Simulation summary

Compound; Symmetry; Functional; Remark; Magnetization M [μB per atom]; experimental value
Fe2TiO4; Imma; PBE+D3; D3 may have made this false; 0.03; "Fe2TiO4 (ulvöspinel, Fd-3m): saturation moment per atom 0.029 μB (in a saturating field, approximate; weak net moment of a nominal antiferromagnet)"